DFT results

[PBEsol] Ta5Mo (space group Cmmm), (010) surface, 20.8 Å film: E_vac − EF = 4.85 eV
[PBEsol] tetragonal LaGa6 intermetallic (space group P4/nbm), (101) surface plane, film thickness 7.1 Å: E_vac − EF = 4.17 eV